[PBE] Fe5Rh7Sn4 (space group I222, No. 23): computed band-gap energy = 0.00 eV
[r2SCAN] orthorhombic trizirconium tetranitride: ΔH_f = -1.74 eV per atom
[r2SCAN] NaCoN (space group P21/c, No. 14): density = 3.98 g/cm^3, atomization energy per atom = 3.63 eV per atom
[r²SCAN+rVV10] SrFeSiO4 (space group I-4): atomic volume = 13.6 Å^3/atom